First-principles data

Rb₃PmSm₂S₆ (C2/m, #12) by r²SCAN+rVV10 → electron mass (along a) 0.50 m_e, electron mass (along b) 0.50 m_e, electron mass (normal to the ab plane) 0.70 m_e
K₃MgCd₂Cl₉ (P3̄m1, #164) by r²SCAN+rVV10 → electron mass (in the ab plane) 0.32 m_e, electron mass (along c) 0.36 m_e